DD-r2SCAN run on monoclinic HfO2 (P21/c), point defect Hg_{Hf}, net magnetization 1 μB (q = +1), 0 μB (q = 0) (remark: such values missed their lab check) finished: lattice relaxation energy in charge state +1, starting from the relaxed structure of charge state 0 = 0.90 eV, Huang–Rhys factor on the q = +1 potential energy surface, starting from the q = 0 structure = 49, effective phonon energy at charge +1, +1/0 configuration coordinate = 13 meV, lattice relaxation energy in charge state 0, starting from the relaxed structure of charge state +1 = 1.31 eV, Huang–Rhys factor on the q = 0 potential energy surface, starting from the q = +1 structure = 72, effective phonon energy at charge 0, +1/0 configuration coordinate = 15 meV